As measured, ZrO2 (phase not stated) has a band gap of 5.8 eV. At the MS1 level, ferroelectric orthorhombic zirconium(IV) oxide shows a calculated band gap of 4.40 eV.